Relaxed structures from a DFT study of the aqueous cleavage of the Si-H bond of SiH(NH2)2-H (a cluster model of hydrogen-rich nitride or polysilazane) by HF2⁻; 3 further explicit waters

They can include metastable forms and fragments. Learned potentials proposed many of the starting structures.

The reactants' complex (2 F, 13 H, 2 N, 3 O and 1 Si atoms, charge -1, singlet), relaxed in B3LYP-D4 in a continuum of water:
21
pbc="F F F"
N 1.599 -0.179 0.142
Si 1.328 -1.968 -0.057
N -0.311 -2.358 -0.24
H 1.873 -2.564 1.177
F 0.428 1.299 -1.705
F 0.287 0.926 2.126
O -2.136 0.168 1.391
O -1.989 0.436 -1.427
O 0.183 2.973 0.392
H 2.595 0.063 0.212
H 1.115 0.22 1.01
H 2.086 -2.327 -1.27
H -0.797 -2.143 -1.11
H -0.949 -2.287 0.553
H 1.193 0.384 -0.669
H -1.231 0.443 1.689
H -2.109 0.259 0.414
H -2.573 1.147 -1.727
H -1.06 0.785 -1.571
H 0.207 2.287 1.103
H 0.265 2.44 -0.434

The products' complex (2 F, 13 H, 2 N, 3 O and 1 Si atoms, charge -1, singlet), relaxed in B3LYP-D4 in a continuum of water:
21
pbc="F F F"
N -0.376 1.069 -0.688
Si 0.29 -0.52 -1.67
N 0.709 -1.264 -0.158
H 2.252 1.91 1.477
F -2.34 0.507 1.189
F 0.844 -1.886 -2.571
O 1.321 0.542 -2.476
O -1.896 -2.057 0.895
O -0.482 0.907 2.946
H -1.145 0.846 -0.017
H -0.747 1.755 -1.35
H -1.082 -0.675 -2.211
H 1.328 -2.072 -0.181
H 2.24 1.201 1.198
H 0.356 1.552 -0.157
H 1.876 0.104 -3.138
H 0.896 -0.698 0.667
H -2.155 -1.107 1.038
H -0.994 -1.96 0.514
H 0.311 1.088 2.42
H -1.205 0.758 2.271

An intermediate (2 F, 13 H, 2 N, 3 O and 1 Si atoms, charge -1, singlet), relaxed in B3LYP-D4 in a continuum of water:
21
pbc="F F F"
N -2.408 1.591 -1.598
Si -0.564 1.022 -1.025
N 1.267 0.473 -0.563
H -0.624 -0.047 -2.051
F 1.765 -2.184 -0.173
F -0.014 -0.259 2.449
O -1.17 0.809 0.489
O 2.468 -1.166 2.189
O -0.488 -2.564 1.13
H -2.746 2.406 -1.074
H -3.103 0.848 -1.464
H -0.069 2.355 -1.449
H 1.898 0.733 -1.328
H 1.4 -0.559 -0.415
H -2.434 1.846 -2.591
H -0.638 0.401 1.249
H 1.63 0.943 0.273
H 2.326 -1.608 1.315
H 1.577 -0.773 2.366
H 0.339 -2.512 0.583
H -0.413 -1.757 1.69

An intermediate (2 F, 13 H, 2 N, 3 O and 1 Si atoms, charge -1, singlet), relaxed in B3LYP-D4 in a continuum of water:
21
pbc="F F F"
N -0.129 1.378 -0.705
Si 1.593 0.363 -1.017
N 1.155 -0.808 0.544
H 2.225 1.323 -0.016
F -1.488 -0.154 1.226
F 3.07 -0.533 -1.172
O 0.657 -0.834 -1.938
O -1.822 -1.605 -0.987
O -2.336 0.063 3.65
H -0.723 0.971 0.041
H -0.701 1.398 -1.554
H 1.851 1.233 -2.245
H 1.2 -1.799 0.292
H 1.835 -0.661 1.293
H 0.067 2.349 -0.452
H 0.61 -0.58 -2.87
H 0.211 -0.64 0.941
H -0.954 -1.368 -1.395
H -1.805 -1.102 -0.136
H -2.012 0.001 2.705
H -2.504 1.005 3.794

An intermediate (2 F, 13 H, 2 N, 3 O and 1 Si atoms, charge -1, singlet), relaxed in B3LYP-D4 in a continuum of water:
21
pbc="F F F"
N 1.546 -0.345 -0.823
Si 1.712 0.965 0.322
N 0.074 1.846 -0.48
H 0.952 0.925 1.599
F 3.106 0.239 1.048
F -2.344 0.555 -0.103
O -0.062 -2.401 0.317
O -1.629 -0.758 1.98
O -2.01 -1.537 -1.643
H 2.393 -0.877 -1.017
H 1.03 -0.197 -1.689
H 2.448 2.216 -0.006
H -0.068 2.752 -0.024
H 0.178 2.05 -1.479
H -0.821 1.318 -0.362
H -0.597 -1.911 0.983
H 0.536 -1.701 -0.055
H -1.926 -0.208 1.192
H -0.982 -0.202 2.439
H -1.353 -2.011 -1.093
H -2.184 -0.717 -1.105

An intermediate (2 F, 13 H, 2 N, 3 O and 1 Si atoms, charge -1, singlet), relaxed in B3LYP-D4 in a continuum of water:
21
pbc="F F F"
N -1.541 0.975 -0.15
Si -1.63 -0.529 0.806
N -0.175 -1.297 1.467
H -1.86 0.261 2.117
F 1.54 1.172 -2.692
F -1.281 -1.413 -0.752
O 0.977 -1.469 -2.236
O 2.146 0.146 1.137
O 0.951 1.842 -0.52
H -2.025 1.767 0.275
H -1.841 0.894 -1.123
H -2.937 -1.263 0.848
H 0.098 -2.191 1.056
H -0.168 -1.382 2.483
H 2.367 0.511 2.007
H 1.189 -0.533 -2.441
H 1.297 -0.383 1.281
H 0.166 -1.426 -1.684
H -0.021 1.519 -0.361
H 1.257 1.516 -1.632
H 1.492 1.285 0.114

An intermediate (2 F, 13 H, 2 N, 3 O and 1 Si atoms, charge -1, singlet), relaxed in B3LYP-D4 in a continuum of water:
21
pbc="F F F"
N 0.563 0.765 -1.315
Si 1.168 -0.903 -1.315
N 2.029 -1.576 0.029
H 2.452 -0.556 -2.087
F -0.432 -1.328 -0.309
F -2.927 0.81 1.797
O -0.695 -0.031 1.964
O 1.07 1.849 1.164
O -2.919 -0.347 -0.819
H -0.449 0.892 -1.32
H 0.973 1.362 -2.034
H 0.582 -1.825 -2.337
H -0.586 -0.597 1.154
H 3.03 -1.437 0.127
H -1.945 0.459 1.892
H 1.59 -1.884 0.891
H -0.056 0.717 1.806
H 0.712 2.75 1.166
H 0.938 1.513 0.22
H -2.025 -0.739 -0.709
H -3.074 0.104 0.031

An intermediate (2 F, 13 H, 2 N, 3 O and 1 Si atoms, charge -1, singlet), relaxed in B3LYP-D4 in a continuum of water:
21
pbc="F F F"
N 0.235 -2.064 -1.203
Si 0.24 -1.097 0.519
N 0.253 -0.265 2.264
H -1.405 2.253 -0.488
F 1.491 0.037 -2.486
F 0.654 -2.517 1.238
O 1.412 -0.07 0.019
O -0.771 1.389 -2.818
O -0.628 2.441 1.809
H 0.491 -1.408 -1.966
H -0.674 -2.483 -1.42
H -1.204 -0.836 0.384
H 1.183 -0.246 2.696
H -0.071 0.723 2.185
H 0.925 -2.822 -1.233
H 1.541 0.01 -0.987
H -0.371 -0.738 2.926
H 0.083 0.902 -2.698
H -1.006 1.72 -1.904
H -0.97 2.372 0.84
H -1.409 2.7 2.322
